formula; symmetry; method; result
tin(II) oxide (SnO); P-43m, #215; DFT (PBE); net spin moment 0.00 μ_B/atom
La3Mg4Ag2; P-6, #174; DFT (PBE); formation enthalpy -0.19 eV/atom